[r2SCAN+rVV10] Li2Pd2H (P4/mmm): theoretical band gap E_g = 0.0 eV
[r2SCAN] Sc8N5(0001) slab (R-3m): specific surface energy = 1.5 J m⁻²
[DD-r2SCANH with spin-orbit coupling] CaSb4O8 (P-1): theoretical band gap E_g = 3.3 eV
[r2SCAN] ZrTaBe4 (F-43m): D_calc = 6.90 g/cm³, decomposition energy ΔE_d (compound minus competing phases) = 122 meV atom⁻¹, cohesive energy (E_coh) = 4.93 eV per atom, total DOS at the Fermi energy = 0.35 per eV per atom